First-principles data

Sr₂LaTe₃ (strontium lanthanum telluride), (112̄0) surface slab, thickness ≈ 9 Å, indexed as {110} in the underlying cubic cell / r2SCAN / D(E) averaged from about 0.2 eV below to about 0.2 eV above EF 0.358 states/eV per atom
BaCu2P4 in Fddd, (010) surface, 12.6 Å film / N12 / D(E) averaged from about 0.2 eV below to about 0.2 eV above EF 0.126 states/eV per atom